Task: estimate the DD-r2SCANH with spin-orbit coupling result for Cu2MgS2 [P-3m1].
Answer: theoretical bandgap 2.3 eV

Q: What does DFT-HSE06 give for zinc orthotitanate (Zn2TiO4) [Imma]?
A: The theoretical bandgap is 3.3 eV.
Measurements on Zn2TiO4 (cubic inverse spinel, Fd-3m) find an optical gap of 3.44 eV (direct Tauc plot, phase assigned within multiphase powder, diffuse reflectance Tauc plot).

Q: What does DFT-HSE06 give for Cs2TlInCl6 [P2_1/c]?
A: The theoretical bandgap is 3.5 eV.

Task: estimate the DFT-HSE06 result for monoclinic lithium hexafluorozirconate [P2_1/c].
Answer: theoretical bandgap 8.6 eV

Task: estimate the DFT-HSE06 result for BaSrTh2O6 [Pmc2_1].
Answer: theoretical bandgap 5.5 eV

Task: estimate the DFT-HSE06 result for CuAuCl2 [C2/c].
Answer: theoretical bandgap 2.5 eV

Task: estimate the HSE06+D3 result for Rb6OSe2 [Fm-3m].
Answer: theoretical bandgap 2.6 eV

Task: estimate the DFT-HSE06 result for PoS2 [R-3m].
Answer: theoretical bandgap 1.2 eV

Task: estimate the DFT-HSE06 result for CdGeSiO5 [P2_1].
Answer: theoretical bandgap 4.4 eV

Q: What does DD-r2SCANH with spin-orbit coupling give for digold trioxide (Au2O3) [Fdd2]?
A: The theoretical bandgap is 2.3 eV.

Q: What does DFT-HSE06 give for scandium oxychloride (ScOCl) [R-3m]?
A: The theoretical bandgap is 5.1 eV.

Q: What does DFT-r2SCAN give for NaZn3ScS5 [R3m]?
A: The theoretical bandgap is 2.0 eV.

Task: estimate the DFT-HSE06 result for Li4Ge4Te3Se3 [Cm].
Answer: theoretical bandgap 1.2 eV

Task: estimate the r2SCAN+rVV10 result for disodium sulfide (Na2S) [P6_3mc].
Answer: theoretical bandgap 2.9 eV

Task: estimate the G0W0 with spin-orbit coupling result for BaZnSbH [P3m1].
Answer: theoretical bandgap 1.7 eV

Task: estimate the DFT-r2SCAN result for KLa2PaO6 [P-3m1].
Answer: theoretical bandgap 3.5 eV

Q: What does DFT-HSE06 give for Bi3O2SI3 [P4mm]?
A: The theoretical bandgap is 1.1 eV.

Task: estimate the PBE0 result for Ba3Nb6Si4O26 [P31m].
Answer: theoretical bandgap 5.3 eV

Q: What does r2SCAN+rVV10 give for Hg3OI [P-1]?
A: The theoretical bandgap is 1.3 eV.

Q: What does DD-r2SCANH with spin-orbit coupling give for CsGe4(SeH)3Se7 [R3]?
A: The theoretical bandgap is 3.3 eV.

Task: estimate the r2SCAN+rVV10 result for KLaSe3 [Pmmn].
Answer: theoretical bandgap 1.5 eV

Task: estimate the GW (G0W0 from r2SCAN) result for Mg6COF6 [Fm-3m].
Answer: theoretical bandgap 4.1 eV

Q: What does DFT-r2SCAN give for SrCdSn2O6 [R3]?
A: The theoretical bandgap is 2.0 eV.

Task: estimate the G0W0 with spin-orbit coupling result for Tl2HfSnSe4 [C2/c].
Answer: theoretical bandgap 1.1 eV

Q: What does G0W0 with spin-orbit coupling give for Cs2P2S6 [Immm]?
A: The theoretical bandgap is 4.0 eV.

Task: estimate the DFT-HSE06 result for cotunnite-type calcium chloride [Pnma].
Answer: theoretical bandgap 6.6 eV
Experiment gives CaCl2 (Pnnm) a band gap of 10.5 eV (single crystal, XPS and quantum yield).

Q: What does DFT-HSE06 give for Zn4Si2O7(OH)2·H2O [Imm2]?
A: The theoretical bandgap is 5.3 eV.

Q: What does DFT-HSE06 give for CsMnP [P4/nmm]?
A: The theoretical bandgap is 1.5 eV.

Task: estimate the HSE06+D3 result for AgCdGaTe3 [Cm].
Answer: theoretical bandgap 0.8 eV

Task: estimate the DFT-r2SCAN result for Cu2SiSe3 [Cc].
Answer: theoretical bandgap 0.7 eV

Q: What does DFT-HSE06 give for thallium borohydride (TlBH4) [P4/nmm]?
A: The theoretical bandgap is 3.8 eV.

Q: What does DFT-HSE06 give for RbH2I2Br [Imm2]?
A: The theoretical bandgap is 5.5 eV.